DFT results

According to MACE-MPA-0 (machine-learned potential), monoclinic palladium nickel silicide PdNi$_{7}$Si$_{8}$ [No. 6] has an enthalpy of formation of -0.50 eV per atom.
At the SCAN level, TiZr5N6 [P-6m2] (remark: doubtful: it includes the strain energy of another functional's geometry) shows an enthalpy of formation of -1.91 eV per atom.
At the PET-OMAD-S (machine-learned potential) level, tetragonal potassium strontium bromide KSrBr$_{3}$ [No. 127] shows an enthalpy of formation of -2.06 eV per atom.
At the PW91 level, monoclinic Na$_{3}$Cr$_{3}$GeO$_{8}$ [No. 10] (remark: doubtful: it includes the strain energy of another functional's geometry) shows an enthalpy of formation of -1.99 eV per atom.